Simulation summary

Compound & Symmetry & Case & Theory & Result \\
\hline
Ni1 S4 Ti2 & C2/m & - & r2SCAN & bulk modulus K 98 GPa \\
Al1 In3 N6 Sc2 & P3m1 & - & SevenNet-l3i5 (machine-learned potential) & elastic tensor component C44 82.42 GPa; Poisson's ratio νH in the Hill approximation 0.295; isotropic aggregate VP 6.973 km s⁻¹; transverse wave speed cT in a polycrystalline solid 3.757 km s⁻¹; ΘD (elastic) 548.3 K \\
Ni3 Pt1 S6 & R3̄ & R-3 order with 12% unlike pairs & PBEsol & mean density of states in a window of roughly ±0.4 eV centred on EF 0.563 states/eV per atom; relative energy E_rel (reference: R3 ordering) 8.704 meV atom⁻¹ \\
C1 N6 O1 & Pnma & - & r2SCAN0 & theoretical VBM–CBM gap 5.83 eV \\